Computed values

compound & space group & case & theory & remark & top optical phonon [cm-1] \\
\hline
Cd$_7$S$_2$Se$_5$ & Immm & - & PET-MAD-S 1.6 (machine-learned potential) & without LO-TO splitting & 232 \\
antifluorite Rb$_2$Se & Fm$\bar{3}$m & +0.8% biaxial strain parallel to (110) & r2SCAN+D3(BJ)-ATM & without LO-TO splitting & 104 \\
cubic perovskite CsCdF3 & Pm-3m & +3% biaxial strain in the (111) plane, other dimensions held & GGA-PBE & without LO-TO splitting & 281 \\
cesium sulfide (CsS$_2$) & I4/mmm & - & GGA-PBEsol & without LO-TO splitting & 595 \\